1:2 ordered perovskite Ba$_3$CaTa$_2$O$_9$ / DFT-HSE06 / E$_{form}$: -3.15 eV atom⁻¹
BaAlGaSiSe$_6$ [#1] / DFT (LDA) / E$_{form}$: -0.95 eV atom⁻¹
Pt5Au [P4/mmm] / SG4 / E$_{form}$: 0.03 eV atom⁻¹
Pt$_2$AgIn [#123] / optB86b-vdW / E$_{form}$: -0.31 eV atom⁻¹
LaTaSbO [#129] / MACE-MPA-0 (machine-learned potential) / E$_{form}$: -1.69 eV atom⁻¹
Al$_5$AgSe$_8$ [#216] / DFT-HSE06 / E$_{form}$: -0.88 eV atom⁻¹
NaHf$_2$N$_3$ [#164] / RPA@r2SCAN / E$_{form}$: -1.56 eV atom⁻¹
SnCd2Zn2Te5 [R3m] / DFT-r2SCAN / E$_{form}$: -0.41 eV atom⁻¹
CdZnSn$_2$Sb$_4$ [#82] / SevenNet-l3i5 (machine-learned potential) / E$_{form}$: -0.05 eV atom⁻¹
BaCaZnIn [#216] / DFT-PBEsol / E$_{form}$: -0.29 eV atom⁻¹
Ni$_5$Pb [#155] / SevenNet-0 (machine-learned potential) / E$_{form}$: 0.15 eV atom⁻¹
BiSbS$_2$F$_2$ [#31] / r2SCAN+rVV10 / E$_{form}$: -1.37 eV atom⁻¹